First-principles data

When the band of the scissor of CH2 bonded to C and Zn (one mode per cell) at the reacting site after the step O-H* + ZnEt2 → O-ZnEt* + C2H6 on hydroxylated m-HfO2(-111) with 2.3 terminal and 2.3 bridging OH groups per nm² (supercell cross-section 1.3 nm²) is calculated with r²SCAN+rVV10 (remark: such values missed their lab check in r2SCAN+rVV10; the product may have lower forms), the harmonic wavenumber is 1446 cm-1.

We ran r²SCAN+rVV10 on a gain peak (mostly the umbrella of CH3 bonded to Si) in the infrared difference spectrum (after less before, reacting groups only, field normal to the surface, 20 cm-1 line width) of the step Si-H* + SiMe3(NMe2) → Si-SiMe3* + HNMe2 on Si(110):H with one H on every atop site (supercell cross-section 1.3 nm²) (remark: the product may have lower forms) and found that its harmonic wavenumber is 1266 cm-1.

When the band of the Si-O stretch of OH bonded to Si (mixed with the motion of the slab's own bonds; the higher in wavenumber of 2 such; 2 modes per cell) at the reacting site before the step O-H* + O-Hf(C5H5)(NMe2)2* → (O)2Hf(C5H5)(NMe2)* + HNMe2 (earlier: HfCp(NMe2)3 binds at O-H and loses NMe2 as HNMe2) on amorphous SiO2 surface carrying 4.1 × 10¹⁴ OH/cm² (supercell cross-section 1.5 nm²) is calculated with r²SCAN+rVV10 (remark: such values missed their lab check in r2SCAN+rVV10; one small patch, and a learned potential made the glass), the harmonic wavenumber (intensity-weighted mean) is 1002 cm-1 and the harmonic wavenumber with D in place of H is 1007 cm-1.

When the band of the antisymmetric Si-N stretch of NH bonded to two Si (one mode per cell) at the reacting site before the step N-H* + Hf(NMe2)4 → N-Hf(NMe2)3* + HNMe2 on β-Si3N4(0001) surface terminated with 6.0 NH2 and 6.0 NH per nm² (supercell cross-section 1.5 nm²) is calculated with rev-vdW-DF2 (remark: such values missed their lab check in r2SCAN+rVV10; less sure, as it couples to atoms that were held), the harmonic wavenumber is 926 cm-1.